First-principles data

Formula  System  Functional  Remark  Result
bare α-Al2O3(0001)  Cl atom (bonded to Al of the surface) of reacted SiCl4 (split into Cl3Si (on Al and O) and Cl (on Al)), coverage 0.73 per nm²  PBEsol ΔSCF on r2SCAN+rVV10 geometries  its lab check passed, but had no case like this; other products may be lower  Cl 2p3/2 binding energy (referenced to the vacuum level of the adsorbate-free surface, calibrated to one measured line) 202.94 eV
subsurface fluorine occupying an interstitial position in Si-terminated CoSi2(111)  5 F* per cell, areal density 10.1 nm⁻², weakest-binding one moved to its minimum-energy site in the first 2.58 Å under the surface, other F* staying adsorbed  BEEF-vdW on rescaled rev-vdW-DF2 geometries  the same calculation in rev-vdW-DF2 missed its lab check on pure metals; the thin clean slab is slightly more stable with its upper planes slid; a whole plane shifted sideways, so it may depend on the slab's size; metastable, as a structure with a displaced host atom lies lower  energy relative to the F adatom 3.56 eV
amorphous InGaZnO4  In atom (bonded to 5 O at 2.05 to 2.20 Å), defect-free, quenched sample 3  r2SCAN with semicore states  such values missed their lab check, which had only other elements; a learned potential made the glass  ¹¹⁵In quadrupolar coupling constant C_Q 187 MHz
adsorbed CH3OH on Rh(111) with preadsorbed CH2CHCH2 at 3.0 per nm²  simulation cell of 1.01 nm² in the surface plane  optB88-vdW//rev-vdW-DF2  the same calculation in rev-vdW-DF2 missed its lab check on clean surfaces; it binds differently on the clean surface  change in adsorption energy relative to the clean surface (positive = weaker binding) 0.15 eV